According to r²SCAN, O6 Pb2 Sn1 (space group C2/c, No. 15) has a formation energy of -1.14 eV atom⁻¹.
At the r²SCAN level, Ta2NbS6 (space group Cmcm) shows a formation energy of -1.21 eV atom⁻¹.
At the OFR2 level, Ir1 Ni1 Si1 (space group F-43m, No. 216) shows a formation energy of -0.54 eV atom⁻¹.
According to r²SCAN, Pr3Ni4Ga4 (space group Immm) has a formation energy of -0.54 eV atom⁻¹.
At the r²SCAN level, La4 Mg3 Rh2 (space group P2/m, No. 10) shows a formation energy of -0.45 eV atom⁻¹.
At the r²SCAN level, Al3 Mn1 Ni4 (space group Im-3m, No. 229) shows a formation energy of -0.57 eV atom⁻¹.
According to r2SCANh, Be8 Cd8 Ge16 P31 Sb1 (space group P1, No. 1) has a formation energy of -0.21 eV atom⁻¹.
According to r²SCAN, Ti3TaGa2N2 (space group P3m1) has a formation energy of -1.18 eV atom⁻¹.
According to r²SCAN, 4H-SrMnO₃ has a formation energy of -2.63 eV atom⁻¹.
According to r²SCAN, Ga1 Hf2 N1 Zr1 (space group Cmcm, No. 63) has a formation energy of -1.16 eV atom⁻¹.
According to r2SCAN+U, O6 Sn1 Zr2 (space group C2/m, No. 12) has a formation energy of -3.14 eV atom⁻¹.
According to HSEsol, sulvanite Cu₃NbTe₄ has a formation energy of -0.40 eV atom⁻¹.
At the HSE06+D3 level, MgHgCd2S4 (space group I-42m) shows a formation energy of -0.83 eV atom⁻¹.
At the r2SCAN+rVV10 level, As1 La2 Sn1 (space group R-3m, No. 166) shows a formation energy of -1.27 eV atom⁻¹.
According to HSE, O15 Sr3 Ta5 (space group P4/mbm, No. 127) has a formation energy of -3.06 eV atom⁻¹.
According to r²SCAN, H1 La12 P4 S8 (space group Pmm2, No. 25) (spin-paired calculation) has a formation energy of -2.19 eV atom⁻¹.
At the r²SCAN level, B1 Cr2 (space group I4/mcm, No. 140) shows a formation energy of -0.22 eV atom⁻¹.
At the r²SCAN level, C3 Mo1 Ti3 (space group Cmcm, No. 63) shows a formation energy of -0.76 eV atom⁻¹.
According to r2SCAN+rVV10, AgScSeS (space group R3m) has a formation energy of -1.35 eV atom⁻¹.
At the HSE level, Ge4 Li1 Na1 O9 (space group Pca2₁, No. 29) shows a formation energy of -1.82 eV atom⁻¹.
At the r2SCAN+rVV10 level, Bi1 Ge2 La4 (space group I-42d, No. 122) shows a formation energy of -1.02 eV atom⁻¹.
According to r²SCAN, Zr2Nb2C3 (space group R-3m) has a formation energy of -0.82 eV atom⁻¹.
At the r²SCAN level, Al4 Co1 Ge2 Tb2 (space group I4/mmm, No. 139) shows a formation energy of -0.69 eV atom⁻¹.
According to r2SCAN+rVV10, Cd3 Mg1 S4 (space group Pmn2₁, No. 31) has a formation energy of -1.00 eV atom⁻¹.